monoclinic LiMgI<sub>3</sub> (C2/m) was studied in r2SCAN+rVV10, where its net magnetization equals 0.00 μB per atom.

monoclinic Dy<sub>3</sub>Ni<sub>19</sub>B<sub>10</sub> (C2/m) was studied in DFT (r2SCAN) (remark: 4f moments left out), where its net magnetization equals 0.00 μB per atom.

Within DFT (r2SCAN), tetragonal ThCoGe<sub>3</sub> (I4mm) is found to have a net magnetization of 0.00 μB per atom.

LaRu2Ga2B (P4/mmm) was studied in r2SCAN+rVV10, where its net magnetization equals 0.00 μB per atom.

trigonal Eu<sub>2</sub>SF<sub>2</sub> (P-3m1) was studied in DFT (r2SCAN) (remark: the magnetic order is undecided), where its net magnetization equals 2.80 μB per atom.

orthorhombic CaMgSc<sub>2</sub>O<sub>5</sub> (Cmcm) was studied in DFT (r2SCAN), where its net magnetization equals 0.00 μB per atom.

CuSe (P-3m1) was studied in r2SCAN+rVV10, where its net magnetization equals 0.00 μB per atom.

Within r2SCAN+rVV10, cubic Pd<sub>3</sub>Tl (Pm-3m) is found to have a net magnetization of 0.00 μB per atom.

rhombohedral TlYS<sub>2</sub> (R-3m) was studied in r2SCAN+rVV10, where its net magnetization equals 0.00 μB per atom.

Nb2SiTe2 (I4/mmm) was studied in r2SCAN+rVV10, where its net magnetization equals 0.00 μB per atom.

tetragonal ScHfF<sub>7</sub> (P4<sub>2</sub>mc) was studied in DFT (r2SCAN), where its net magnetization equals 0.00 μB per atom.

Within r2SCAN+rVV10, cubic CaSiO3 perovskite (Pm-3m) is found to have a net magnetization of 0.00 μB per atom.

monoclinic Cu<sub>3</sub>Mg<sub>2</sub>SbO<sub>6</sub> (C2/m) was studied in DFT (r2SCAN), where its net magnetization equals 0.00 μB per atom.

AlSbO3 (R-3) was studied in HSE06+D3, where its net magnetization equals 0.00 μB per atom.

monoclinic Y<sub>2</sub>ScO<sub>3</sub>Cl<sub>3</sub> (C2/m) was studied in DFT (r2SCAN), where its net magnetization equals 0.00 μB per atom.

RbYZnSe3 (Cmcm) was studied in DFT (r2SCAN), where its net magnetization equals 0.00 μB per atom.

PbFCl-type CaHCl (P4/nmm) was studied in DFT (r2SCAN), where its net magnetization equals 0.00 μB per atom.

hexagonal Ti<sub>3</sub>Nb<sub>2</sub>Ge<sub>3</sub> (P6<sub>3</sub>/mcm) was studied in DFT (LDA), where its net magnetization equals 0.00 μB per atom.

Within DFT (r2SCAN), InSnO2(BO3) (Cmc21) is found to have a net magnetization of 0.00 μB per atom.

Within DFT (r2SCAN), tetragonal UCoGe<sub>3</sub> (I4mm) is found to have a net magnetization of 0.00 μB per atom.

rhombohedral Pb<sub>2</sub>MgMoO<sub>6</sub> (R3) was studied in DFT (r2SCAN), where its net magnetization equals 0.00 μB per atom.

CdI2-type MgI2 (P-3m1) was studied in rev-vdW-DF2, where its net magnetization equals 0.00 μB per atom.

tetragonal SrNi<sub>2</sub>Ge<sub>2</sub> (I4/mmm) was studied in DFT (r2SCAN), where its net magnetization equals 0.00 μB per atom.

CaMgSi (P63/mmc) was studied in DFT (PBEsol), where its net magnetization equals 0.00 μB per atom.

Within r2SCAN+rVV10, trigonal CaAl<sub>2</sub>Si<sub>2</sub> (P-3m1) is found to have a net magnetization of 0.00 μB per atom.

Within DFT (r2SCAN), orthorhombic perovskite NaSbO<sub>3</sub> is found to have a net magnetization of 0.00 μB per atom.

Within r2SCAN+rVV10, trigonal Pd<sub>2</sub>ZrTe<sub>4</sub> (P-3m1) is found to have a net magnetization of 0.00 μB per atom.

orthorhombic PbSi<sub>2</sub>O<sub>5</sub> (Pmn2<sub>1</sub>) was studied in r2SCAN+rVV10, where its net magnetization equals 0.00 μB per atom.

Within r2SCAN+rVV10, rhombohedral Hg<sub>3</sub>PCl<sub>3</sub> (R-3m) is found to have a net magnetization of 0.00 μB per atom.

Within DFT (r2SCAN), tetragonal Li<sub>11</sub>Ir<sub>7</sub>Pt<sub>4</sub>Ga<sub>22</sub> (I4/mmm) is found to have a net magnetization of 0.00 μB per atom.

tetragonal La<sub>2</sub>Be<sub>2</sub>SnO<sub>7</sub> (P-42<sub>1</sub>m) was studied in DFT (r2SCAN), where its net magnetization equals 0.00 μB per atom.

Within HSE06+D3, trigonal ZnScON (P3m1) is found to have a net magnetization of 0.00 μB per atom.